Simulation summary

| formula | space group | functional | result | experiment |
|---|---|---|---|---|
| Rh4Be5 | P-31m | r²SCAN | density 8.13 g/cm³; energy above competing phases 22 meV/atom; cohesive energy 5.15 eV/atom; states at Fermi level 0.36 per eV per atom | - |
| matlockite-type CaHCl | - | r2SCAN+rVV10 | density 2.59 g/cm³; energy above competing phases -41 meV/atom; cohesive energy 3.76 eV/atom | density = 2.45 g/cm³ (PbClF type, 298 K) |
| Sr2BiVO6 | Cmc21 | r²SCAN | density 5.33 g/cm³; energy above competing phases -1 meV/atom; cohesive energy 5.44 eV/atom | - |
| MnSe | No. 9 | r²SCAN | magnetic moment 0.83 μB/atom | - |
| NaCuCd3S4 | R3m | r2SCANh | volume 22.3 Å³/atom | - |
| KCuCl3 | Cmcm | r2SCAN+rVV10 | magnetic moment 0.00 μB/atom | - |
| ScIrH | No. 123 | r²SCAN | volume 12.0 Å³/atom | - |
| PbI$_{2}$ | No. 205 | HSE | calculated least direct gap 2.86 eV | PbI2 (hexagonal, P-3m1): band gap = 2.3 eV (300 K, direct) |
| K3P7 | P31m | r²SCAN | formation energy -0.38 eV/atom | - |
| Cu$_{2}$GeTe$_{3}$ | No. 9 | HSE | volume 27.1 Å³/atom | - |
| Th$_{2}$Po | No. 129 | r2SCAN+rVV10 | magnetic moment 0.00 μB/atom | - |
| KPd$_{2}$Br$_{4}$Cl | No. 9 | r2SCAN+rVV10 | density 4.46 g/cm³; energy above competing phases 50 meV/atom; cohesive energy 2.96 eV/atom | - |